Simulation summary

According to vdW-DF3-opt2, Mo2Co3Al (#194) (remark: doubtful: it includes the strain energy of another functional's geometry) has a ΔE relative to Cmmm of -41.80 meV atom⁻¹.
At the OFR2 level, hexagonal U3O8 (Amm2 starting geometry) (remark: doubtful: it includes the strain energy of another functional's geometry) shows a ΔE relative to Cmmm of -7.22 meV atom⁻¹.
At the DFT (LDA) level, LaPd4Zn (#216) (remark: doubtful: it includes the strain energy of another functional's geometry) shows a ΔE relative to Cmmm of 122.6 meV atom⁻¹.
At the DFT (LDA) level, ZnNi5 (#155) (remark: doubtful: it includes the strain energy of another functional's geometry) shows a ΔE relative to Cmmm of 25.51 meV atom⁻¹.
According to vdW-DF2, Pt5Cu (Amm2) (remark: doubtful: it includes the strain energy of another functional's geometry) has a ΔE relative to Cmmm of 60.81 meV atom⁻¹.
According to DFT-PBEsol, Ta2O5 (#65) (input structure in space group P2/m) has a ΔE relative to Cmmm of 0.00 meV atom⁻¹.
According to RPA@r2SCAN, VW (Pm-3m) has a ΔE relative to Cmmm of 19.58 meV atom⁻¹.
At the HSEsol level, AuZn5 (F-43m) (remark: doubtful: it includes the strain energy of another functional's geometry) shows a ΔE relative to Cmmm of 62.87 meV atom⁻¹.
According to DFT (LDA), La4PTe3 (#166) (remark: doubtful: it includes the strain energy of another functional's geometry) has a ΔE relative to Cmmm of -0.50 meV atom⁻¹.
According to sX-LDA, AgSbTe2 (#166) (remark: doubtful: it includes the strain energy of another functional's geometry) has a ΔE relative to Cmmm of -94.06 meV atom⁻¹.
At the DFT-HSE06 level, SrLaVO4 (Cmcm) (remark: doubtful: it includes the strain energy of another functional's geometry) shows a ΔE relative to Cmmm of 12.59 meV atom⁻¹.
According to DFT (LDA), CrCo5 (#123) (remark: doubtful: it includes the strain energy of another functional's geometry) has a ΔE relative to Cmmm of 33.11 meV atom⁻¹.